Computed values

| Crystal | Symmetry | System | Method | Remark | Result |
|---|---|---|---|---|---|
| zinc telluride (ZnTe) | - | defect pair of Cl incorporated on the Te sublattice and P incorporated on the Te sublattice (Cl_Te–P_Te) | hybrid DFT (HSE06) | - | pairing energy (E_F at the VBM, positive means attraction) 0.43 eV; pairing energy (E_F at midgap, positive means attraction) 0.43 eV; pairing energy (neutral defects, positive means attraction) 2.66 eV |
| alpha-V3S(101) | - | terminated by 2 S, with V beneath and, on the other side, V-terminated, with V and V beneath | DFT (r2SCAN) | - | surface energy averaged over both terminations 2.06 J/m^2; mean tensile surface stress averaged over in-plane directions 3.1 N/m |
| Ti0.233Ta0.767C | Fm-3m | random alloy | DFT (r2SCAN) | - | average volume per atom 10.9 Å^3/atom |
| Al4C2.625Si0.375 | R-3m | random solid solution | DFT (r2SCAN) | The cell didn't keep the structure that is given, since its atoms lie 0.31 Å (rms) from their sites, so its values are those of a distorted form | mean bond length d_av(Al–C) 2.10 Å; mean bond length d_av(Al–Si) 2.46 Å |
| CdZnSe2 | P3m1 | Se-on-Cd antisite defect (Se_Cd) | r2SCAN+rVV10 with HSE06 band edges | further charges may be stable | emission bandwidth at 300 K for electron capture by a center of charge +1 0.38 eV |
| Zr3TiN4(110) | Pm-3m | terminated by a half-occupied layer of Zr2N2, with ZrTiN2 beneath | DFT (r2SCAN) | - | work function 2.22 eV |
| La2SiO4Se(100) | Pbcm | Se-terminated, with La beneath | DFT (r2SCAN) | - | computed surface gap 2.89 eV |
| BaRh2(P2O7)2(010) | P-1 | terminated by a half-occupied layer of Ba, with O beneath | DFT (r2SCAN) | - | outward displacement of the outermost Ba atoms relative to the slab centre -0.15 Å |